Crystal, Symmetry, Method, Result
LaCo13, Fm-3c, r²SCAN, closest Co–Co contact distance 2.38 Å; La–Co nearest-neighbor distance 3.27 Å
Y2Sc2Rh, C2/c, r²SCAN, Sc–Rh nearest-neighbor distance 2.59 Å; Y–Rh nearest-neighbor distance 2.82 Å